DFT results

formula & theory & shortest bond from adsorbate Al to surface Ni [Å] & shortest bond from adsorbate Al to surface Al [Å] & Al-N bond length within the adsorbate [Å] & longest C-N bond length within the adsorbate [Å] & Al-H bond length within the adsorbate [Å] \\
\hline
AlH(N(CH$_3$)$_3$)/NiAl(110) (Al/Ni termination) & rev-vdW-DF2 & 2.41 & 2.84 & 2.11 & 1.49 & 1.62 \\